At the HSE06 level, a Cᵢ center in a-SrTiO (atomic ratio Sr:Ti:O = 20:20:60) (remark: this method missed its lab check; a learned potential made the glass; only 3 of 6 sites gave a value) shows a SD of vertical charge transition level from E_VBM across defect sites (q: +1 → 0) of 0.20 eV.

At the r²SCAN + spin-orbit coupling level, AgBiSeS [P6₃mc] (remark: The undoped crystal's own electrons and holes change the coefficient by 10 μV/K or more up to 10¹⁹ per cm³ at 600 K and up to 10²⁰ at 900 K, and the second set's often at heavier doping and lower temperature too. Those values, of which some even have their sign reversed, hang on the gap, and on giving electrons and holes the same relaxation time. r2SCAN usually makes a gap too narrow. HSE06 gives these bands a gap of 0.85 eV) shows a carrier concentration n = p in the undoped material at 300 K of 3.5e+14 cm^-3.

At the r²SCAN with HSE06 band edges level, a Nb_W center in Mg₃WO₆ [R3̄] (3a site, fractional coordinates 0, 0, 0, growth limit where the defect forms most readily) shows a defect formation enthalpy with the Fermi energy at midgap of 0.66 eV.

At the r2SCAN level, Sc₂IrPdIn₄ [Amm2] shows an EFG Vzz (Ir) of 7.53 ×10²¹ V/m², an asymmetry parameter of the electric field gradient at Ir of 0.00, an absolute value of the nuclear quadrupole coupling constant of iridium of 149 MHz and a maximum iridium nuclear quadrupole resonance (NQR) frequency of 74.3 MHz.